{"formula": "melt-quenched amorphous InGaZnO4 (quench rate 270 K/ps)", "case": "O atom (neighbours Ga at 1.89 Å (which has 3 O), In at 2.06 Å (4 O), In at 2.21 Å (6 O); 2.41 Å from the defect) at an O vacancy holding one H (charge 0; as H on metal; the missing O was bonded to 2 In and 1 Ga; nearest metals Ga at 1.9 Å, In at 2.3 Å, Zn at 2.7 Å, In at 2.7 Å and In at 3.6 Å)", "xc": "LAK on r²SCAN geometries", "remark": "a learned potential made the glass; it may ionize in a larger cell; this form is never the stable one in HSE06", "site-projected s spin magnetisation (PAW sphere) [electrons]": 0.008, "spin-up minus spin-down p occupancy of the atom's PAW sphere [electrons]": 0.061}